First-principles data

Cu3IrMn3Te [C2/m, #12]
functional: DFT (r2SCAN)
volumetric mass density: 9.74 g/cm3
formation energy ΔEcp relative to the most competing phases: 361 meV atom⁻¹
cohesive energy: 3.79 eV per atom
total density of states (TDOS) at EF: 0.44 per eV per atom